DFT results

When Ir4HgGa3 (space group P4/mmm) is calculated with SCAN+rVV10, the energy of formation is -0.07 eV per atom.
We ran vdW-DF-C09 on NaBi (space group No. 194) and found that its mean Fermi velocity is 4.045 10⁵ m/s.